First-principles data

Q: What does transition-state theory on optB88-vdW//r2SCAN+rVV10 give for the reaction Mo(cht)(CO)3 → Mo(cht)(CO)2* + CO* (Mo(cht)(CO)3 = tricarbonyl(cycloheptatriene)molybdenum) at a full inhibitor layer of bis(dimethylamino)dimethylsilane (bound by SiMe2(NMe2)2 → SiC4H12N* + C2H6N*; 1.3 per nm²) on clean W(110) surface (A = 1.48 nm², P = 10 Pa) (remark: not checked against measurements; from a constrained structure, not a true saddle; the inhibitors move aside, over an unknown barrier; the rate leaves out the wait in a deeper state, so may be far too fast; the top may be a constrained point on the way into the layer; with estimated vibrations)?
A: The Arrhenius activation energy referenced to the adsorbed state at 250 °C is 1.90 eV, the log10 of the first-order rate constant for reaction of the adsorbed species, in s⁻¹, at 250 °C is -9.0 and the log10 of the reaction probability per impingement at T = 250 °C is -20.9.

Task: estimate the transition-state theory on r2SCAN+rVV10 result for the reaction [C4H7O]* + Hf(MeCp)2Me(OMe) → Me* + [C4H7O]Hf(MeCp)2(OMe)* (Hf(MeCp)2Me(OMe) = methoxo(methyl)bis(methylcyclopentadienyl)hafnium) at a full inhibitor layer of butanal (bound by butanal → C4H7O* + ½ H2; 3.8 per nm²), less one molecule per cell, on clean Ru(0001) surface (A = 1.57 nm², P = 10 Pa) (remark: not checked against measurements; an unconfirmed saddle; with estimated vibrations).
Answer: Arrhenius activation energy referenced to the adsorbed state at 250 °C 0.67 eV, log10 of the first-order pre-exponential factor for reaction of the adsorbed species in s⁻¹ at 250 °C 10.5, log10 of the first-order rate constant for reaction of the adsorbed species, in s⁻¹, at 250 °C 4.1, common logarithm of the rate coefficient for the reverse process (per second) at 250 °C 0.5 and log10(r<sub>fwd</sub> / s⁻¹) per site at 250 °C, reverse reaction neglected -0.2

Task: estimate the transition-state theory on rev-vdW-DF2//r2SCAN+rVV10 result for the reaction MoO2Br* + H2 → MoHO2* + HBr on methylated amorphous SiO2 (a model of SiOCH), with 2.8 Si-CH3 and 1.4 OH per nm², carrying the product of O-H* + MoO2Br2 → O-MoO2Br* + HBr (1.45 nm² cell, gas at 10 Pa) (remark: not checked against measurements; one patch of a glass that a learned potential made; the slab may have a lower form).
Answer: Arrhenius activation energy referenced to the adsorbed state at 250 °C 1.43 eV, log10 of the first-order rate constant for reaction of the adsorbed species, in s⁻¹, at 250 °C -4.0, common logarithm of the rate coefficient for the reverse process (per second) at 250 °C 9.5, k<sub>B</sub> T² d ln k<sub>des</sub>/dT for the gaseous product at 250 °C 0.23 eV, common logarithm of k<sub>des</sub> in s⁻¹ for the volatile product at 250 °C 12.3 and log10 of the reaction probability per impingement at T = 250 °C -16.6

Task: estimate the transition-state theory on ωB97M-V//r2SCAN+rVV10 result for the reaction O-H* + AlMe2(OiPr) → O-AlMe(OiPr)* + CH4 (AlMe2(OiPr) = isopropoxodimethylaluminium) at a full inhibitor layer of bis(dimethylamino)dimethylsilane (bound by SiMe2(NMe2)2 + H* → SiC4H12N* + C2H7N; 1.8 per nm²), less one molecule per cell, on amorphous Al<sub>2</sub>O<sub>3</sub> film surface with an areal OH density of 7.2/nm² (A = 1.11 nm², P = 10 Pa) (remark: not checked against measurements; one patch of a glass that a learned potential made; the slab has a lower form; with estimated vibrations).
Answer: Arrhenius activation energy referenced to the adsorbed state at 250 °C 0.69 eV, log10 of the first-order rate constant for reaction of the adsorbed species, in s⁻¹, at 250 °C 7.3, common logarithm of the rate coefficient for the reverse process (per second) at 250 °C -2.2 and log10 of the reaction probability per impingement at T = 250 °C 0.0

Task: estimate the transition-state theory on rev-vdW-DF2//r2SCAN+rVV10 result for the reaction N-H* + Ru(EtCp)(NC4H4) → N-Ru(EtCp)* + pyrrole (Ru(EtCp)(NC4H4) = (ethylcyclopentadienyl)(pyrrolyl)ruthenium) at a full inhibitor layer of acetylacetone (enol) (bound by Hacac + NH2* → C5H7O2* + NH3; 3.4 per nm²) on amorphous Si<sub>3</sub>N<sub>4</sub> with 4.3×10¹⁴ cm⁻² NH<sub>2</sub> and 4.3×10¹⁴ cm⁻² NH (A = 1.16 nm², P = 10 Pa) (remark: not checked against measurements; from a constrained structure, not a true saddle; its edge-sharing tetrahedra may be unusually reactive; one patch of a glass that a learned potential made; the slab has a lower form; with estimated vibrations).
Answer: Arrhenius activation energy referenced to the adsorbed state at 250 °C 5.79 eV, log10 of the first-order rate constant for reaction of the adsorbed species, in s⁻¹, at 250 °C -43.5 and log10 of the reaction probability per impingement at T = 250 °C -56.4

Q: What does transition-state theory on optB88-vdW//r2SCAN+rVV10 give for the reaction O-H* + MoO2Cl2 → O-MoO2Cl* + HCl at a full inhibitor layer of acetylacetone (enol) (bound by Hacac + OH* → C5H7O2* + H2O; 3.3 per nm²) on amorphous HfO<sub>2</sub> film surface with an areal OH density of 6.7/nm² (A = 1.19 nm², P = 10 Pa) (remark: not checked against measurements; from a constrained structure, not a true saddle; one patch of a glass that a learned potential made; with estimated vibrations)?
A: The Arrhenius activation energy referenced to the adsorbed state at 400 °C is 0.91 eV, the log10 of the first-order rate constant for reaction of the adsorbed species, in s⁻¹, at 400 °C is 4.9, the common logarithm of the rate coefficient for the reverse process (per second) at 400 °C is 9.1 and the log10 of the reaction probability per impingement at T = 400 °C is -6.8.

Q: What does transition-state theory on optB88-vdW//r2SCAN+rVV10 give for the reaction [C5H4N]* + Ru(EtCp)(dmpd) → dmpd* + [C5H4N]Ru(EtCp)* (Ru(EtCp)(dmpd) = (2,4-dimethylpentadienyl)(ethylcyclopentadienyl)ruthenium) at a full inhibitor layer of pyridine (bound by pyridine → C5H4N* + ½ H2; 4.5 per nm²) on clean TiN(100) surface (A = 1.78 nm², P = 10 Pa) (remark: not checked against measurements; from a constrained structure, not a true saddle; with estimated vibrations)?
A: The Arrhenius activation energy referenced to the adsorbed state at 250 °C is 7.31 eV, the log10 of the first-order rate constant for reaction of the adsorbed species, in s⁻¹, at 250 °C is -56.8 and the log10 of the reaction probability per impingement at T = 250 °C is -69.1.